H at the Σ9 (114)[11̄0] symmetric tilt grain boundary in fcc Rh, interstitial, 3.26 solute atoms per nm² by r2SCAN meta-GGA → closest H-Rh approach 1.79 Å, Bader partial charge on the H solute -0.12 e, grain boundary expansion relative to the clean boundary, measured along the boundary normal 0.06 Å